Simulation summary

We ran rev-vdW-DF2 on SiMe2Cl2 adsorbed on bare W(110) (associative (non-dissociative) adsorption at 0.88 nm⁻²) (remark: the same calculation in r2SCAN+rVV10 missed its lab check; at best metastable, as a reacted form is lower in r2SCAN+rVV10) and found that its electronic adsorption energy ΔE_ads, exothermic negative is -0.70 eV.